DFT results

Q: What does DFT (r2SCAN) give for the (001) surface of Sc4ZrN4 (I4/m) (8.9 Å film)?
A: The WF is 2.4 eV.

Task: estimate the HISS result for the (100) surface of Y<sub>5</sub>CS<sub>5</sub> (C2/m, monoclinic) (film 11.5 angstroms in thickness).
Answer: WF 3.0 eV